Crystal  Symmetry  Case  Functional  Remark  Formation energy E_f [eV]
WNb  P4/nmm, #129  neutral Nb on the W site, supercell of 32 atoms, under tungsten-rich conditions  r2SCAN meta-GGA  -  0.18
Sc3ZrO6  P21/m  neutral O vacancy (site 2 of 6), 40-atom cell, from the pure elements  DFT-LDA  doubtful: it includes the strain energy of another functional's geometry  7.37